HISS predicts that the N-decorated V_O near the interface of amorphous Al2O3 on ZnO(11-20) (0.5 angstroms inside the ZnO from interface 1) (remark: one site in one model; the defect moves or rebonds away from this site; includes a wider rearrangement of the stack; an unsure charge correction; its depth differs with its charge; the same calculation in HSE06 missed its lab check) has a defect transition level (+5/+3) above EV of ZnO of 0.99 eV.